DFT-r2SCAN predicts that MnNi<sub>14</sub>Ir in Amm2 has a modulus of the iridium nuclear quadrupole coupling e²Qq/h of 30.7 MHz and a highest nuclear quadrupole resonance frequency of iridium of 15.6 MHz.